Calculated properties

r2SCAN+rVV10 gives C18H16O3 (P2_1, #4) a nearest-neighbour bond length d(H–O) of 1.05 Å, a nearest-neighbour bond length d(C–H) of 1.08 Å, a nearest-neighbour bond length d(C–O) of 1.27 Å and a shortest C–C distance of 1.35 Å.

r2SCAN+rVV10 gives Rb2CeNpS6 (Fm-3m) a nearest-neighbour bond length d(Np–S) of 2.52 Å, a nearest-neighbour bond length d(Ce–S) of 2.68 Å and a nearest-neighbour bond length d(Rb–S) of 3.68 Å.